Simulation summary

r²SCAN+rVV10 predicts that Sr4BiSbO [I4mm] has a rms displacement along one axis at 298 K (Sr) of 0.106 Å, a rms displacement along one axis at 298 K (Bi) of 0.099 Å, a rms displacement along one axis at 298 K (Sb) of 0.096 Å and a rms displacement along one axis at 298 K (O) of 0.113 Å.
r²SCAN+rVV10 gives YAgTeSe [P2₁, no. 4] a rms displacement along one axis at 298 K (Ag) of 0.160 Å, a rms displacement along one axis at 298 K (Y) of 0.104 Å, a rms displacement along one axis at 298 K (Te) of 0.106 Å and a rms displacement along one axis at 298 K (Se) of 0.107 Å.
r2SCAN predicts that CaBi4O9 [P2/c] has a rms displacement along one axis at 298 K (Ca) of 0.089 Å, a rms displacement along one axis at 298 K (Bi) of 0.078 Å and a rms displacement along one axis at 298 K (O) of 0.103 Å.
r2SCAN gives norsethite BaMg(CO₃)₂ [R3̄c, no. 167] a rms displacement along one axis at 298 K (Ba) of 0.104 Å, a rms displacement along one axis at 298 K (Mg) of 0.090 Å, a rms displacement along one axis at 298 K (C) of 0.094 Å and a rms displacement along one axis at 298 K (O) of 0.138 Å.
r2SCAN gives Ta₃Se₄ [P6₃/m, no. 176] a rms displacement along one axis at 298 K (Ta) of 0.068 Å and a rms displacement along one axis at 298 K (Se) of 0.073 Å.
r2SCAN gives Tl₂TiO₃ [Pnma, no. 62] a rms displacement along one axis at 298 K (Tl) of 0.139 Å, a rms displacement along one axis at 298 K (Ti) of 0.095 Å and a rms displacement along one axis at 298 K (O) of 0.134 Å.
r2SCAN gives Ag₂Zn₃F₈ [C2/m, no. 12] a rms displacement along one axis at 298 K (Ag) of 0.162 Å, a rms displacement along one axis at 298 K (Zn) of 0.136 Å and a rms displacement along one axis at 298 K (F) of 0.156 Å.
r2SCAN gives CaSiTeO₆ [P312, no. 149] a rms displacement along one axis at 298 K (Ca) of 0.079 Å, a rms displacement along one axis at 298 K (Si) of 0.063 Å, a rms displacement along one axis at 298 K (Te) of 0.056 Å and a rms displacement along one axis at 298 K (O) of 0.074 Å.
r2SCAN gives CsCl-type IrAl a rms displacement along one axis at 298 K (Ir) of 0.052 Å and a rms displacement along one axis at 298 K (Al) of 0.062 Å.
r2SCAN predicts that MgIn₄SnS₈ [R3m, no. 160] has a rms displacement along one axis at 298 K (Mg) of 0.112 Å, a rms displacement along one axis at 298 K (In) of 0.115 Å, a rms displacement along one axis at 298 K (Sn) of 0.124 Å and a rms displacement along one axis at 298 K (S) of 0.112 Å.
r2SCAN gives SrSi6N8 [Imm2] a rms displacement along one axis at 298 K (Sr) of 0.111 Å, a rms displacement along one axis at 298 K (Si) of 0.054 Å and a rms displacement along one axis at 298 K (N) of 0.069 Å.
r²SCAN+rVV10 predicts that AgGaGeSe4 [I-4] has a rms displacement along one axis at 298 K (Ag) of 0.159 Å, a rms displacement along one axis at 298 K (Ga) of 0.114 Å, a rms displacement along one axis at 298 K (Ge) of 0.112 Å and a rms displacement along one axis at 298 K (Se) of 0.120 Å.
r²SCAN+rVV10 predicts that TlPrTe2 [R-3m] has a rms displacement along one axis at 298 K (Tl) of 0.151 Å, a rms displacement along one axis at 298 K (Pr) of 0.102 Å and a rms displacement along one axis at 298 K (Te) of 0.104 Å.
r²SCAN+U+rVV10 gives NiSO₄ [P2₁/m, no. 11] a rms displacement along one axis at 298 K (Ni) of 0.092 Å, a rms displacement along one axis at 298 K (S) of 0.081 Å and a rms displacement along one axis at 298 K (O) of 0.099 Å.
r2SCAN gives Ba₂YAuO₆ [Fm3̄m, no. 225] a rms displacement along one axis at 298 K (Ba) of 0.083 Å, a rms displacement along one axis at 298 K (Y) of 0.060 Å, a rms displacement along one axis at 298 K (Au) of 0.048 Å and a rms displacement along one axis at 298 K (O) of 0.097 Å.
r2SCAN predicts that Ni2AuSn4 [R-3m] has a rms displacement along one axis at 298 K (Ni) of 0.087 Å, a rms displacement along one axis at 298 K (Au) of 0.095 Å and a rms displacement along one axis at 298 K (Sn) of 0.085 Å.